Calculated properties

We ran GLLB-SC on YHCl2 [#194] (-0.5% uniaxial strain along [1-100]) and found that its hole conductivity effective mass (directional harmonic mean) is 3.021 m0.

We ran AK13 on B-tantalum pentoxide [#15] (-1.5% uniaxial strain along [100]) (remark: doubtful) and found that its hole conductivity effective mass (directional harmonic mean) is 5.590 m0.